First-principles data

| formula | space group | case | functional | remark | result |
|---|---|---|---|---|---|
| c-BN(110) surface | - | slab thickness = 5.1 Å | DFT-HSE06 | - | ionization potential 7.41 eV |
| beta-Sn | I41/amd | (101) surface, 11.3 Å film | DFT-PBE | - | mean distance to the nearest neighbour 2.973 Å; distance between the film's outermost nuclei 8.490 Å; shortest distance between two atoms 2.964 Å |
| orthorhombic TiMoCo | Ima2 | nickel substitutional on cobalt (Ni_{Co}), on 1 of 8 sublattice sites | DFT-r2SCAN | - | density of states within about 0.4 eV of the Fermi level 0.979 states/eV per atom |
| monoclinic MgCdZn6O8 | Pm | - | DFT-r2SCAN | - | mean distance from Mg to its 4 nearest neighbours 1.976 Å; mean distance from Cd to its 4 nearest neighbours 2.163 Å |
| ZnGeCSe | R3m | Br substituting for Se, 1 in 7 | DFT-PBE | - | substitution energy 0.37 eV |
| monoclinic Mo2S3Se | Pm | - | PBE+D3(BJ) | - | mean spacing of the layers 6.119 Å |
| CdAl2O4 | I41/amd | Cu substituting for Cd, 1 in 4 | DFT-r2SCAN | - | net spin moment of the cell 1 μB; largest spin moment on one atom 0.699 μB |
| cubic FeNi3O4 | Pm-3m | - | SevenNet-l3i5 (machine-learned potential) | not the ground state | bulk modulus 241 GPa |
| orthorhombic SnO | Pmn2_1 | 2D sheet, 2-layer stack | PBE+D3(BJ) | - | mean distance to the nearest neighbour 2.152 Å; height between the outermost atoms 8.463 Å; mean spacing of the layers 5.772 Å |
| BiSbTe3 | - | sheet, under +0.8% of biaxial strain in its plane | DFT-PBE | - | computed widest gap near the Fermi level 0.776 eV; computed gap between filled and empty levels 0.776 eV |
| SbAs4 | C2/m | neutral As-on-Sb antisite, 30-atom cell | DFT-PBEsol | - | density of states within about 0.4 eV of the Fermi level 0.144 states/eV per atom |
| tetragonal Ti2NbN3 | I4/mmm | neutral nitrogen-site vacancy (V_{N}) (next to 4 Nb and 2 Ti), pure-element reservoirs, 30-atom supercell | SevenNet-l3i5 (machine-learned potential) | - | formation energy 1.49 eV |